Calculated properties

Q: What does G0W0@ωB97X-D3(BJ)//ωB97X-D3(BJ) give for gaseous RhCp(CO)(NMe3) (name: carbonyl(cyclopentadienyl)(trimethylamine)rhodium) (remark: not checked against measurements)?
A: The vertical ionization energy from occupied level 19 (counted from the HOMO, degenerate levels as one) is 17.2 eV, the vertical ionization energy from occupied level 20 (counted from the HOMO, degenerate levels as one) is 17.6 eV, the vertical ionization energy from occupied level 21 (counted from the HOMO, degenerate levels as one) is 17.6 eV, the vertical ionization energy from occupied level 22 (counted from the HOMO, degenerate levels as one) is 17.7 eV, the vertical ionization energy from occupied level 23 (counted from the HOMO, degenerate levels as one) is 20.5 eV and the vertical ionization energy from occupied level 24 (counted from the HOMO, degenerate levels as one) is 22.1 eV.

Task: estimate the G0W0@ωB97X-D3(BJ)//ωB97X-D3(BJ) result for gaseous CoCp2 (name: bis(cyclopentadienyl)cobalt) (remark: not checked against measurements; a ground state's spin is unsure).
Answer: vertical ionization energy from occupied level 19 (counted from the HOMO, degenerate levels as one) 13.8 eV, vertical ionization energy from occupied level 20 (counted from the HOMO, degenerate levels as one) 17.3 eV, vertical ionization energy from occupied level 21 (counted from the HOMO, degenerate levels as one) 17.5 eV, vertical ionization energy from occupied level 22 (counted from the HOMO, degenerate levels as one) 17.8 eV, vertical ionization energy from occupied level 23 (counted from the HOMO, degenerate levels as one) 22.4 eV and vertical ionization energy from occupied level 24 (counted from the HOMO, degenerate levels as one) 26.9 eV